{"compound": "Sr3CaS2O2", "space_group": "P4/mmm", "method": "DFT (PBEsol)", "volume [Å³ per atom]": 21.6}
{"compound": "Li6S2Se", "space_group": "I4/mmm, No. 139", "system": "under biaxial strain of -1.5% in the (001) plane", "method": "r2SCAN meta-GGA", "volume [Å³ per atom]": 15.8}
{"compound": "ordered Ba0.2Ca0.8O", "space_group": "C2/m, No. 12", "method": "r2SCAN meta-GGA", "volume [Å³ per atom]": 15.3}
{"compound": "TiRu2RhAl2", "space_group": "Cmmm, No. 65", "method": "vdW-DF3-opt2", "volume [Å³ per atom]": 13.7}
{"compound": "Zn4Te3O", "space_group": "P-43m", "method": "DFT (PBEsol)", "volume [Å³ per atom]": 23.1}
{"compound": "HgMg3Se3Te", "space_group": "P3m1, No. 156", "method": "DFT (PBEsol)", "volume [Å³ per atom]": 28.3}
{"compound": "BiSbOS2", "space_group": "P4/nmm, No. 129", "system": "under biaxial strain of -1.5% in the (001) plane", "method": "DFT-LDA", "volume [Å³ per atom]": 19.7}
{"compound": "Sn7Si3", "space_group": "R3m", "method": "HISS", "volume [Å³ per atom]": 29.6}